First-principles data

[MACE-MPA-0+D3(BJ) (machine-learned potential)] Hg6S2SeTe3 [Cm, monoclinic], -1% (001) biaxial strain: V/N = 30.9 Å³ per atom
[DFT-LDA] AgAl2Au [Cmmm]: density = 9.075 g/cm^3, mean nearest-neighbour distance = 2.625 Å, a = 2.852 Å, length of lattice vector b = 5.209 Å, unit-cell edge length c = 8.837 Å, average Al-site bond length (10 nearest neighbors) = 2.810 Å